First-principles data

1. Si2CGe [P63mc]: LDA N(E) within ~0.4 eV of E$_F$ 0.197 states/eV per atom
2. O$_4$TiW [P-42$_1$m]: PBE N(E) within ~0.4 eV of E$_F$ 0.507 states/eV per atom
3. IrMo [R-3m], neutral interstitial carbon, 32-site supercell: PBEsol N(E) within ~0.4 eV of E$_F$ 0.824 states/eV per atom
4. HfN$_6$Nb$_5$ [P-6m2], carbon dopant on a nitrogen site (site 2 of 3), 16.7% C substitution: vdW-DF-C09 N(E) within ~0.4 eV of E$_F$ 0.276 states/eV per atom
5. Hf$_2$N$_5$TiWZr [Imm2]: r2SCAN+rVV10 N(E) within ~0.4 eV of E$_F$ 0.388 states/eV per atom
6. O$_8$Ru$_3$W [Pmmm], neutral vacant ruthenium site (site 1 of 3), 24-site supercell: r²SCAN N(E) within ~0.4 eV of E$_F$ 0.538 states/eV per atom
7. Pb$_2$Pd [I4/mcm], platinum dopant on a palladium site, 1-in-8 replacement: PBE N(E) within ~0.4 eV of E$_F$ 0.478 states/eV per atom
8. orthorhombic PtSi, neutral interstitial boron, 32-site supercell: SCAN N(E) within ~0.4 eV of E$_F$ 0.262 states/eV per atom
9. Fe5Rh2Pd3 [P4/mmm]: PBE N(E) within ~0.4 eV of E$_F$ 1.020 states/eV per atom, spin polarisation near the Fermi level -30.86 %, largest atomic spin magnetic moment 3.037 μ_B
10. CHfN$_2$Ti$_2$ [P3m1], neutral interstitial boron, 24-site supercell: revTPSS N(E) within ~0.4 eV of E$_F$ 0.336 states/eV per atom
11. MoSeTe [Pmn2$_1$], arsenic dopant on a tellurium site (site 1 of 2), 25% As substitution: PBEsol N(E) within ~0.4 eV of E$_F$ 0.366 states/eV per atom
12. rock-salt NTi, neutral interstitial oxygen, 32-site supercell: r²SCAN N(E) within ~0.4 eV of E$_F$ 0.416 states/eV per atom
13. HfC [Immm]: PBEsol N(E) within ~0.4 eV of E$_F$ 0.148 states/eV per atom, orientationally averaged unscreened plasma frequency 3.542 eV, directionally averaged resistivity–mean free path product 27.16 10⁻¹⁶ Ω m²
14. GePt$_6$Si$_5$ [Pm]: PBE N(E) within ~0.4 eV of E$_F$ 0.194 states/eV per atom
15. CSi$_3$ [P-4m2], neutral vacant carbon site, 32-site supercell: GFN1-xTB (tight binding) N(E) within ~0.4 eV of E$_F$ 0.178 states/eV per atom
16. C15 V$_2$Zr, neutral antisite zirconium on the vanadium sublattice, 24-site supercell: PBE N(E) within ~0.4 eV of E$_F$ 1.593 states/eV per atom
17. Al$_9$Ti$_2$W [P4/mmm]: PBEsol N(E) within ~0.4 eV of E$_F$ 0.596 states/eV per atom
18. PdPt$_3$Si$_4$ [Pm], gallium dopant on a silicon site (site 3 of 4), 1-in-16 replacement: optB88-vdW N(E) within ~0.4 eV of E$_F$ 0.245 states/eV per atom
19. Al$_3$N$_2$P [P3m1]: LDA N(E) within ~0.4 eV of E$_F$ 0.054 states/eV per atom
20. As$_4$Be$_3$Y$_2$ [P-6m2]: PBEsol (remark: doubtful) N(E) within ~0.4 eV of E$_F$ 0.198 states/eV per atom
21. O$_8$WZr$_3$ [P-4m2]: r2SCAN+D3(BJ) N(E) within ~0.4 eV of E$_F$ 0.284 states/eV per atom
22. CNNbTa [R3m], oxygen dopant on a nitrogen site, 25% O substitution: PBE N(E) within ~0.4 eV of E$_F$ 0.317 states/eV per atom
23. Cr2GaC MAX phase [P63/mmc]: WC N(E) within ~0.4 eV of E$_F$ 0.930 states/eV per atom
24. Ag$_3$Ga$_2$Li$_3$ [P-6m2], cadmium dopant on a silver site, 1-in-9 replacement: PBEsol N(E) within ~0.4 eV of E$_F$ 0.340 states/eV per atom